DFT results

CdMnO2 [C2/m] | DFT (PBE) | largest on-site spin moment 4.360 Bohr magnetons
NbW2TiO8 [Pmmm, no. 47], on the lattice of TiV2NbO8 | DFT (PBE) (remark: doubtful) | largest on-site spin moment 0.000 Bohr magnetons
Fe19Lu5C6 [P6/mmm, no. 191] | DFT (PBE) | largest on-site spin moment 2.510 Bohr magnetons
MnFeAs [P-62m] | DFT (PBE) | largest on-site spin moment 3.057 Bohr magnetons [lab value: MnFeAs (Cu2Sb type, P4/nmm): ordered moment = 3.6 μB (for Mn, M(II) site, mainly Mn)]
V2InAgO6 [P4/mmm, no. 123], at 8 GPa | DFT (PBEsol) (remark: doubtful) | largest on-site spin moment 0.214 Bohr magnetons
KFe6Au4 [Fddd] | DFT (PBE) | largest on-site spin moment 2.840 Bohr magnetons
Sn2MoS6 [C2/m, no. 12], -3.6% biaxial strain in the (001) plane, other dimensions held | HSE06 hybrid DFT | largest on-site spin moment 1.696 Bohr magnetons
FeKTe2 [C2/c, no. 15], +3% biaxial strain in the (010) plane | DFT (PBEsol) | largest on-site spin moment 2.919 Bohr magnetons
Ruddlesden–Popper potassium tetrafluoronickelate(II), +3.38% shear strain between [100] and [001] | LDA+U | largest on-site spin moment 1.714 Bohr magnetons [lab value: unstrained K2NiF4 (K2NiF4 type, I4/mmm): ordered moment = 2 μB (for Ni)]
Ba5Fe2RuO10 [I4/mmm] | r2SCAN meta-GGA | largest on-site spin moment 3.830 Bohr magnetons
Al4CuCdO8 [F-43m, no. 216] | vdW-DF | largest on-site spin moment 0.584 Bohr magnetons
Co3TaLi4O8 [R-3m, no. 166], -4.5% uniaxial strain along [0001] | r2SCAN+rVV10 | largest on-site spin moment 2.799 Bohr magnetons
BaSrMnWO6 [F-43m] | PBE+U | largest on-site spin moment 4.436 Bohr magnetons
Sn2InCuO6 [Pmm2, no. 25] | HSE03 | largest on-site spin moment 0.072 Bohr magnetons
V2MnCdO6 [Pc, no. 7] | PBE+U | largest on-site spin moment 4.610 Bohr magnetons
CdMnS2 [P3m1], on the lattice of CdZnS2 | PBE+U | largest on-site spin moment 4.199 Bohr magnetons